{"formula": "GaAl₅As₆", "sg": "C2/m", "case": "(100) slab, 6.7 Å film", "xc": "r²SCAN", "remark": "doubtful", "density of states within about 0.2 eV of the Fermi energy [states/eV per atom]": 0.169}